Simulation summary

Y3GaSe2 (space group Immm, orthorhombic), (010) surface plane, t_film = 11.5 Å
functional: HSEsol
work function φ: 3.48 eV

VSn2Se6 (space group P-31m, trigonal), two-dimensional (2D) nanosheet, 2-layer slab
functional: PBEsol
work function φ: 5.75 eV

ZrCd (space group P4/nmm), (100) surface, 9.2 Å film
functional: r2SCAN+SOC
work function φ: 3.47 eV

FeCo2Ni (space group R3m), (11-20) surface, 6.2 Å film
functional: BLYP
work function φ: 3.64 eV